DFT results

- PtZn$_3$ (P4/mmm): PET-OMat-S (machine-learned potential) shear modulus (Hill average) 20.76 GPa, Young's modulus (Hill average) 58.00 GPa, elastic constant C11 156.5 GPa, elastic constant C12 67.45 GPa, elastic constant C13 95.25 GPa, elastic constant C33 89.17 GPa
- K3SbS2Se2 (Fmm2): PET-OMAD-S+D3(BJ) (machine-learned potential) shear modulus (Hill average) 6.17 GPa, Young's modulus (Hill average) 16.61 GPa, highest zone-centre vibration of the computed cell 355.4 cm⁻¹, Poisson's ratio (Hill average) 0.345, longitudinal speed of sound in a polycrystal 2.736 km/s, transverse speed of sound in a polycrystal 1.330 km/s
- LaGaOSe2 (Pbcm): MACE-MPA-0 (machine-learned potential) shear modulus (Hill average) 30.99 GPa, Young's modulus (Hill average) 80.60 GPa, highest zone-centre vibration of the computed cell 621.8 cm⁻¹, Poisson's ratio (Hill average) 0.300, longitudinal speed of sound in a polycrystal 4.207 km/s, transverse speed of sound in a polycrystal 2.247 km/s
- Zr$_4$Pt$_4$PbGeSn$_2$ (Cm): PET-OMAD-S (machine-learned potential) shear modulus (Hill average) 59.00 GPa, Young's modulus (Hill average) 154.6 GPa, highest zone-centre vibration of the computed cell 225.9 cm⁻¹, Poisson's ratio (Hill average) 0.310, longitudinal speed of sound in a polycrystal 4.413 km/s, transverse speed of sound in a polycrystal 2.315 km/s
- MnNi$_7$ (Fm-3m): SevenNet-0 (machine-learned potential) shear modulus (Hill average) 72.44 GPa, Young's modulus (Hill average) 194.8 GPa, elastic constant C11 271.5 GPa, elastic constant C12 177.3 GPa, elastic constant C44 96.67 GPa, Poisson's ratio (Hill average) 0.344
- MgCdIn$_4$O$_8$ (F-43m): PET-MAD-S 1.6 (machine-learned potential) shear modulus (Hill average) 51.39 GPa, Young's modulus (Hill average) 137.9 GPa, elastic constant C11 191.8 GPa, elastic constant C12 122.4 GPa, elastic constant C44 66.87 GPa, Poisson's ratio (Hill average) 0.342
- Ba$_2$ZnSi (Amm2): SevenNet-0 (machine-learned potential) shear modulus (Hill average) 10.25 GPa, Young's modulus (Hill average) 26.95 GPa, Poisson's ratio (Hill average) 0.315, longitudinal speed of sound in a polycrystal 2.927 km/s, transverse speed of sound in a polycrystal 1.522 km/s, elastic Debye temperature 155.7 K
- In$_2$AlAs$_2$Bi (Cm): PBEsol shear modulus (Hill average) 23.84 GPa, Young's modulus (Hill average) 61.93 GPa, Poisson's ratio (Hill average) 0.299, longitudinal speed of sound in a polycrystal 3.764 km/s, transverse speed of sound in a polycrystal 2.016 km/s, elastic Debye temperature 218.1 K